[DFT (PBEsol)] RhTiSi, film, in (100) orientation,, ~12 Å thick, outermost Ti replaced by Nb: theoretical band gap E_g = 0.00 eV
[MS0] Nb2BaNaO6 (space group P4/mmm, tetragonal): theoretical band gap E_g = 0.00 eV
[vdW-DF-cx] HfIrCoAl (space group F-43m), (110) surface, 6.5 Å film: theoretical band gap E_g = 0.00 eV
[hybrid DFT (HSE06)] Au2InSb (110) (space group P4/mmm, tetragonal), 5.6 Å thick: theoretical band gap E_g = 0.00 eV
[hybrid DFT (HSE06)] Ac2MgO4 (100) (space group I4/mmm, tetragonal), 7.9 Å thick: theoretical band gap E_g = 3.62 eV
[hybrid DFT (HSE06)] Mo3Nb2Ta (space group P4/mmm, tetragonal): theoretical band gap E_g = 0.00 eV
[hybrid DFT (HSE06)] SiGe (space group Fmmm, orthorhombic): theoretical band gap E_g = 0.50 eV; vs measured: Si0.5Ge0.5 (alloy, amorphous): optical gap = 1.45 eV (film, hydrogenated a-Si,Ge:H, about 50 at.% Ge, glow discharge, Tauc plot)
[hybrid DFT (HSE06)] GdOCl (space group P4/nmm), (100) surface, 9.7 Å film: theoretical band gap E_g = 5.25 eV
[DFT (r2SCAN)] Hf5YN6 (space group C2/m, monoclinic): theoretical band gap E_g = 0.00 eV
[r²SCAN+SOC] AgCu6 (space group Immm), (110) surface, 4.2 Å film: theoretical band gap E_g = 0.00 eV
[hybrid DFT (HSE06)] SnSr5Se6 (010) (space group C2/m, monoclinic), 19.6 Å thick: theoretical band gap E_g = 2.29 eV
[SCAN+rVV10] PdNi3B2 (space group Fmm2), (110) surface, 5.6 Å film: theoretical band gap E_g = 0.00 eV